Computed values

Task: estimate the MACE-MPA-0 (machine-learned potential) result for CaMg2CdSe4 (Fmmm, no. 69).
Answer: mean atomic volume 23.2 Å3/atom

Q: What does SevenNet-l3i5 (machine-learned potential) give for Al3Co2Cu2 (I4/mmm, no. 139) (at 3 GPa)?
A: The mean atomic volume is 12.1 Å3/atom.

Task: estimate the HSE06 hybrid DFT result for MgHgSn2As4 (I-4).
Answer: mean atomic volume 27.9 Å3/atom

Task: estimate the DFT (PBEsol) result for GaSeTe (P1).
Answer: mean atomic volume 26.4 Å3/atom